Simulation summary

- tetragonal SrCa2LaNi in P4/mmm, tetragonal, -0.75% biaxial strain parallel to (100): SevenNet-l3i5 (machine-learned potential) volume 36.2 Å³ per atom
- tetragonal BeHgS2 in P-4m2, tetragonal, uniaxial [001] strain of -2.25%: r²SCAN volume 19.5 Å³ per atom
- Rh2PtGa in P4/mmm, on the lattice of Rh2PtSn: r²SCAN lowest optical phonon at the zone centre (negative if imaginary) 79.30 cm⁻¹
- orthorhombic Ag2ScF5 in Immm, orthorhombic, at 6 GPa: r²SCAN static dielectric constant 8.2
- monoclinic La2CrMoO8 in C2, monoclinic, uniaxial [001] strain of +2%: PBEsol net magnetic moment 0.17 μB per atom
- trigonal Ca3Zn3S5Se in P3m1, trigonal: HSE06 calculated band gap 2.71 eV
- rhombohedral CuLuS2 in R-3m, rhombohedral: PBEsol density 7.174 g/cm³, mean distance to the nearest neighbour 2.576 Å, lattice constant a 3.781 Å, lattice constant c 16.98 Å, mean distance from the Cu site to its 6 nearest neighbours 2.550 Å
- GaAl2N3 in Imm2: r²SCAN lattice constant a 3.122 Å, lattice constant b 9.364 Å, lattice constant c 4.409 Å, density 4.270 g/cm³, mean distance to the nearest neighbour 1.896 Å, shortest distance from Ga to its first shell of neighbours 1.948 Å
- rhombohedral LuGaAl2O6 in R3m, rhombohedral: r2SCAN+D3(BJ) hole mass (harmonic mean over directions) 1.313 m_e
- tetragonal HgCd2ZnTe4 in I-4, tetragonal: HSE06 calculated smallest direct gap 1.213 eV
- hexagonal LaTeCl in P6_3mc, hexagonal: PET-OMAD-S+D3(BJ) (machine-learned potential) elastic constant C44 35.77 GPa, Poisson's ratio (Hill average) 0.263
- tetragonal HfZrSi2O8 in I-4, tetragonal: HSE06 calculated smallest direct gap 6.313 eV
- B1 gallium nitride: PET-OMAD-S+D3(BJ) (machine-learned potential) mean lattice thermal conductivity at 300 K 14.43 W/(m K), mean lattice thermal conductivity at 300 K with a single isotope of each element 14.54 W/(m K) [lab value: GaN (P63mc): thermal conductivity 1.95 W/(cm K)]
- tetragonal Rb2SrCdAs2 in P-4m2, tetragonal: PBEsol bulk modulus 24 GPa
- monoclinic MoWO4Cl4 in Pm, monoclinic: r2SCAN+rVV10 (remark: doubtful) mean distance from W to its 2 nearest neighbours 1.752 Å
- tetragonal NbW2Au3 in P4/mmm, tetragonal, using the NbW2Ir3 cell parameters: HSE06 density of states within about 0.2 eV of the Fermi level 0.683 states/eV per atom